r2SCAN predicts that an H on metal at an O vacancy holding two H (charge 0) in amorphous 3:1:1 indium-gallium-zinc oxide (remark: such values missed their lab check, which had only other elements; a learned potential made the glass; some sites aren't minima in HSE06; some sites include a lasting rearrangement of the glass) has a ²H nuclear quadrupole coupling constant C_Q (mean absolute value, 16 sites) of 0.064 MHz, a smallest absolute ²H quadrupole coupling constant C_Q among 16 sites of 0.048 MHz, a magnitude of the ²H NQCC C_Q, highest of 16 sites of 0.086 MHz, a 1σ spread in the magnitude of C_Q(²H) across 16 sites of 0.011 MHz, a site-averaged ²H quadrupolar coupling magnitude abs(C_Q) over 3 sites bonded to 1 In and 1 Ga of 0.076 MHz and a site-averaged ²H quadrupolar coupling magnitude abs(C_Q) over 6 sites bonded to 1 In and 1 Zn of 0.062 MHz.